Simulation summary

We ran rev-vdW-DF2 on Ge2SSe (Pmn21) and found that its maximum first-shell S–neighbour separation r_max is 2.497 Å.

We ran PBE on monoclinic Pb6S5Se (C2/m) (-0.75% biaxial strain in the (010) plane) and found that its maximum first-shell S–neighbour separation r_max is 3.031 Å and its out-of-plane strain normal to (010) is 0.566 %.

We ran PBE+D3(BJ) on monoclinic MoReS3Se (Pm) (+3% biaxial strain in the (001) plane) and found that its maximum first-shell S–neighbour separation r_max is 2.465 Å and its out-of-plane strain normal to (001) is -1.677 %.

When W2Mo2S7Se (Cm) (-0.5% uniaxial strain along [001]) is calculated with PBE+D3(BJ), the maximum first-shell S–neighbour separation r_max is 2.409 Å and the average strain perpendicular to the loading direction is 0.091 %.